C10H12N2O8S2 (P-1, #2) (-2% biaxial strain parallel to (001)) was studied in PET-OMat-S+D3(BJ) (machine-learned potential), where its energy relative to the unstrained cell equals 0.411 meV/atom and its mean in-plane stress, positive in tension equals -0.284 GPa. HfMo5 (Cmmm, #65) was studied in OFR2, where its computed band gap equals 0.00 eV. BaIrSn (P4/nmm) was studied in AM05, where its density of states within about 0.2 eV of the Fermi level equals 0.697 states/eV per atom. Within HLE17, CrPt6Mn (P4/mmm, #123) is found to have a density of states within about 0.2 eV of the Fermi level of 1.096 states/eV per atom, a spin polarisation near the Fermi level of 14.75 % and a largest spin moment on one atom of 4.322 μB. Within PET-OMat-S (machine-learned potential), SrPtAl2 (P2_1/m, #11) is found to have a shear modulus (Hill average) of 32.95 GPa, a Young's modulus (Hill average) of 84.19 GPa, a highest zone-centre vibration of the computed cell of 320.6 cm⁻¹, a Poisson's ratio (Hill average) of 0.277, a longitudinal speed of sound in a polycrystal of 4.135 km/s and a transverse speed of sound in a polycrystal of 2.295 km/s. AgSn (P4mm, #99) was studied in revTPSS (remark: doubtful), where its density of states within about 0.2 eV of the Fermi level equals 0.300 states/eV per atom and its energy relative to the CsCl type structure equals -51.49 meV/atom. YSc6InN8 (C2/m, #12) (+2% biaxial strain parallel to (001)) was studied in GGA-PBEsol, where its volume equals 12.1 Å³ per atom. Within r²SCAN, NbCo6Si5 (Cmmm) (at 6 GPa) is found to have a volume of 10.8 Å³ per atom. Within HSE, BaSrLaTaO6 (Cm, #8) (uniaxial [001] strain of +3%, laterally clamped) is found to have a computed smallest direct gap of 5.248 eV, an energy relative to the unstrained cell of 9.417 meV/atom and a uniaxial stress, positive in tension of 6.539 GPa. Within r²SCAN, Au6Mn5 (Immm, #71) (remark: not the ground state) is found to have an energy of formation of -0.25 eV per atom. YAg2Ga2 (I4/mmm, #139) (pressurized to 2.5 GPa) was studied in r²SCAN, where its density of states within about 0.2 eV of the Fermi level equals 0.471 states/eV per atom. ordered In0.25Al0.75P0.5Sb0.25As0.25 (Cm, #8) (-1% biaxial strain parallel to (100)) was studied in PET-MAD-S 1.6+D3(BJ) (machine-learned potential), where its volume equals 23.7 Å³ per atom. Mo3Co2NiSi3 (P3m1) was studied in PET-OMat-S (machine-learned potential), where its volume equals 14.4 Å³ per atom. Within PET-OMat-S (machine-learned potential), FeCo15Ni4 (P4/mmm, #123) is found to have a bulk modulus of 180 GPa. ordered In0.75Ga0.25P (Amm2, #38) was studied in PET-OMat-S (machine-learned potential), where its volume equals 25.0 Å³ per atom. Sr2Ti2Bi2OF2 (I4/mmm, #139) was studied in r2SCAN+rVV10, where its computed band gap equals 0.00 eV. La3PbN2 (I4/mmm) was studied in GGA-PBEsol, where its volume equals 24.0 Å³ per atom. Within PET-OMAD-S (machine-learned potential), SrMoO3 (Imma, #74) (-0.8% biaxial strain parallel to (001)) is found to have an energy relative to the unstrained cell of 1.200 meV/atom and a mean in-plane stress, positive in tension of -1.851 GPa. HfCuSi2 (P4/nmm) was studied in SevenNet-l3i5 (machine-learned potential), where its energy of formation equals -0.48 eV per atom. ScAl3N4 (P-43m) was studied in LDA, where its shear modulus (Hill average) equals 82.08 GPa, its Young's modulus (Hill average) equals 215.7 GPa, its elastic constant C11 equals 255.8 GPa, its elastic constant C12 equals 162.2 GPa and its elastic constant C44 equals 119.5 GPa. Within GGA-PBEsol, HfAu4Cd (C2/m, #12) (at the lattice parameters of HfAu4Zn) is found to have a bulk modulus of 196 GPa. Within r²SCAN, Pd3Si4 (R-3m) (+1.2% biaxial strain in the (0001) plane) is found to have a lattice constant a of 3.844 Å, a lattice constant c of 26.21 Å, a density of 6.408 g/cm³, a mean distance to the nearest neighbour of 2.485 Å, a shortest distance from Si to its first shell of neighbours of 2.434 Å and a longest distance from Si to its first shell of neighbours of 2.626 Å. Within N12-SX, In2AsPS6 (Imm2) is found to have a computed band gap of 2.13 eV. Within MS2, ordered W0.5Mo0.5Ru (P4/mmm, #123) is found to have an energy of formation of 0.06 eV per atom.